Task: estimate the band alignment in G0W0 (on r2SCAN's bands) result for the KBaBiWO6 (100) surface in F-43m, cubic (remark: about 1.9 eV less on a face of like energy; a learned potential puts a cut that couldn't be used 0.07 J/m² lower; the crystal distorts in a learned potential).
Answer: barrier for electrons from GaAs by G0W0 at the most stable face 3.10 eV